Simulation summary

1. otherwise clean Ge(001)-2×1, reaction H* + H* → H2(g) (recombinative desorption) at the two atoms of one dimer (Ge-H and Ge-H), 2.56 nm² cell: r2SCAN+rVV10 (remark: other bonds change too; the surface rearranged as it relaxed) H-H distance at the transition state (a bond that the reaction forms) 1.10 Å, Ge-H distance at the transition state (a bond that the reaction breaks, shorter of two) 1.69 Å, Ge-H distance at the transition state (a bond that the reaction breaks, longer of two) 1.96 Å, lower bound on the transition state's imaginary frequency 1165 cm-1
2. H/Si(110) (1 H on each first-layer Si), reaction Si-H* + AsH3 → Si-AsH2* + H2, cell footprint 1.25 nm²: r2SCAN+rVV10 H-H distance at the transition state (a bond that the reaction forms) 0.94 Å, As-Si distance at the transition state (a bond that the reaction forms) 2.84 Å, Si-H distance at the transition state (a bond that the reaction breaks) 1.83 Å, As-H distance at the transition state (a bond that the reaction breaks) 1.82 Å, lower bound on the transition state's imaginary frequency 895 cm-1, zero-point correction to the transition-state energy (relative to the separated reactants) -0.04 eV
3. Ge-terminated Si(001)-(2×1), clean apart from the reaction site, with Ge as the top atomic layer, reaction SiH2* → Si* + H2(g) (elimination from an adsorbed fragment; the group's H leaves with one of its own H atoms) bridging neighbouring atoms of two dimers in one row (Ge and Ge), cell cross-section 2.36 nm² parallel to the surface: r2SCAN+rVV10 (remark: the reference surface relaxed to a lower form) H-H distance at the transition state (a bond that the reaction forms) 1.08 Å, Si-H distance at the transition state (a bond that the reaction breaks, shorter of two) 1.59 Å, Si-H distance at the transition state (a bond that the reaction breaks, longer of two) 1.64 Å, lower bound on the transition state's imaginary frequency 1018 cm-1
4. (0001)-oriented 4H-SiC whose topmost Si atoms each carry one chemisorbed H, reaction Si-H* + aniline → Si-NHPh* + H2, cell footprint 0.98 nm²: r2SCAN+rVV10 (remark: on the hexagonally stacked one of this polytype's two terraces) H-H distance at the transition state (a bond that the reaction forms) 1.15 Å, N-Si distance at the transition state (a bond that the reaction forms) 1.90 Å, Si-H distance at the transition state (a bond that the reaction breaks) 2.46 Å, N-H distance at the transition state (a bond that the reaction breaks) 1.15 Å, lower bound on the transition state's imaginary frequency 413 cm-1, zero-point correction to the transition-state energy (relative to the separated reactants) -0.07 eV
5. α-cristobalite SiO2(101) with 4.9 Q3 silanols (single Si-OH) per nm², reaction O-SiMe2(NMe2)* + H → O-SiMe2(NMeCH2)* + H2 (hydrogen abstraction by a radical; following O-H* + SiMe2(NMe2)2 → O-SiMe2(NMe2)* + HNMe2; the grafted Si is bonded to one O of the surface), cell cross-section 1.63 nm² parallel to the surface: r2SCAN+rVV10 H-H distance at the transition state (a bond that the reaction forms) 1.02 Å, C-H distance at the transition state (a bond that the reaction breaks) 1.29 Å, lower bound on the transition state's imaginary frequency 1048 cm-1
6. H-covered Si(001)-(2×1) having one Sn atom as the nearest non-bonded neighbour of the reaction site among equivalent top-layer sites, reaction H* + H* → H2(g) (recombinative desorption) at the two atoms of one dimer (Si-H and Si-H), cell cross-section 2.36 nm² parallel to the surface: r2SCAN+rVV10 H-H distance at the transition state (a bond that the reaction forms) 0.96 Å, Si-H distance at the transition state (a bond that the reaction breaks, shorter of two) 1.69 Å, Si-H distance at the transition state (a bond that the reaction breaks, longer of two) 2.10 Å, lower bound on the transition state's imaginary frequency 846 cm-1
7. otherwise clean Si(001)-2×1, with one Sb atom in the nearest like top site that isn't bonded to the site, reaction H* + H* → H2(g) (recombinative desorption) at neighbouring atoms of two dimers in one row (Si-H and Si-H), 2.36 nm² cell: r2SCAN+rVV10 (remark: a bare dimer is flat rather than buckled in some state) H-H distance at the transition state (a bond that the reaction forms) 0.81 Å, Si-H distance at the transition state (a bond that the reaction breaks, shorter of two) 2.21 Å, Si-H distance at the transition state (a bond that the reaction breaks, longer of two) 2.22 Å, lower bound on the transition state's imaginary frequency 342 cm-1
8. hydroxyl-covered α-Al2O3(0001) surface bearing 15.3 bridging OH groups nm⁻², reaction O-H* + O-SiH3* → (O)2SiH2* + H2 (later ligand exchange; following O-H* + SiH3(NiPr2) → O-SiH3* + HNiPr2; the grafted Si is bonded to one O of the surface), cell cross-section 1.37 nm² parallel to the surface: r2SCAN+rVV10 H-H distance at the transition state (a bond that the reaction forms) 1.05 Å, Si-O distance at the transition state (a bond that the reaction forms) 1.88 Å, O-H distance at the transition state (a bond that the reaction breaks) 1.21 Å, Si-H distance at the transition state (a bond that the reaction breaks) 1.73 Å, lower bound on the transition state's imaginary frequency 1268 cm-1